First-principles data

| compound | symmetry | case | experiment | functional | result |
|---|---|---|---|---|---|
| FePtCu | #44 | spins up-up-down | - | DFT-PBEsol | magnetization M 0.35 μB per atom |
| C3H5N9 | P-1 | -1.5% biaxial strain in the (001) plane | - | GW (G0W0 from HSE06) | computed band gap 6.74 eV |
| NbB2 | P63/mmc | - | NbB2 (ε, hexagonal, P6/mmm): density 7 g/cm³ (theoretical density) | DFT (r2SCAN) | calculated density 6.422 g/cm3; average nearest-neighbor distance ⟨d_NN⟩ 1.960 angstrom; a-axis length 3.054 angstrom; c lattice constant 14.66 angstrom; mean bond length between the Nb site and its 10 nearest neighbours 2.424 angstrom |
| C10H12N2 | Cc | at 0.5 GPa | - | evGW@r2SCAN | computed band gap 5.60 eV |